Calculated properties

formula & symmetry & method & calculated smallest direct gap [eV] \\
\hline
zinc-blende SiGe & F-43m & PW91+SOC & 1.606 \\